Computed values

The (110) surface plane of LaScAgGa (F-43m) (10.1-Å-thick slab) was studied in HSE, where its average DOS within approximately ±0.2 eV of the Fermi level equals 0.586 states/eV per atom.

The (010) surface of NbTi5C6 (C2/m) (13.8 Å film) was studied in GGA-PBEsol, where its average DOS within approximately ±0.2 eV of the Fermi level equals 0.307 states/eV per atom.

The (100) surface plane of SrAuGa2Sn (Imm2) (8.7-Å-thick slab) was studied in LDA (remark: doubtful), where its average DOS within approximately ±0.2 eV of the Fermi level equals 0.529 states/eV per atom.

Within r²SCAN+D3(BJ), a sheet of Hf2TaTe6 (C2/m) (1 layer) is found to have an average DOS within approximately ±0.2 eV of the Fermi level of 0.409 states/eV per atom.

The (110) surface plane of FeZn (P4/mmm) (8.9-Å-thick slab) was studied in r²SCAN+rVV10, where its average DOS within approximately ±0.2 eV of the Fermi level equals 0.612 states/eV per atom, its spin polarization near EF equals -44.57 % and its largest on-site spin moment equals 2.976 μB.

Within r²SCAN, the (11-20) surface plane of HfTiV2N4 (R3m) (4.5-Å-thick slab) is found to have an average DOS within approximately ±0.2 eV of the Fermi level of 0.578 states/eV per atom.

Within LDA, the (110) surface plane of Mg4Au3Ga (P4/mmm) (9.3-Å-thick slab) (remark: doubtful) is found to have an average DOS within approximately ±0.2 eV of the Fermi level of 0.295 states/eV per atom.

MoRh2Co (I4/mmm) was studied in HISS, where its average DOS within approximately ±0.2 eV of the Fermi level equals 0.333 states/eV per atom, its spin polarization near EF equals -21.77 % and its largest on-site spin moment equals 2.481 μB.